r2SCAN+rVV10 run on α-quartz SiO2(10-10) with a vicinal silanol density of 7.6 nm⁻², etch step (*O)3Si(OH) + HF(g) + NH3(g) → (*O)3SiF + H2O(g) + NH3(g) (HF replacing OH, with NH3 as the proton's relay), 1.31 nm² cell (remark: not checked against measurements; a proton is already shared or passed in the adsorbed state) finished: co-adsorption energy of both molecules before reaction (negative if bound) = -1.83 eV
r2SCAN+rVV10 run on β-Si3N4(10-10) with 4.5 × 10¹⁴ NH2/cm² and 4.5 × 10¹⁴ NH/cm², etch step (*N)3Si(NH2) + HF(g) + NH3(g) → (*N)3SiF + NH3(g) + NH3(g) (HF replacing NH2, with NH3 as the proton's relay), 1.32 nm² cell (remark: not checked against measurements; a proton is already shared or passed in the adsorbed state) finished: co-adsorption energy of both molecules before reaction (negative if bound) = -1.46 eV